First-principles data

bare Mo(110) vs. amorphous Si₃N₄ (4.3 nm⁻² NH₂, 4.3 nm⁻² NH), initial uptake of MoCl5 after the inhibitor trichloro(propyl)silane (100 Pa; a layer with a one-molecule gap in each cell wherever it stays), partial pressure of the precursor: 10 Pa; transition-state theory on r2SCAN+rVV10 (no better than guessing on published processes) (remark: this method missed its lab check on sticking probabilities; first steps on ideal surfaces, not a film's selectivity; one patch of a glass that a learned potential made; the slab has a lower form; this approach missed its lab check on selectivity; uptake on Mo(110) may be too high; uptake on Si3N4 is rough); log10 of the uptake rate on Mo(110) over that on Si3N4 (250 °C): 10.7; log10 of the uptake rate on Mo(110) over that on Si3N4 (400 °C): 9.6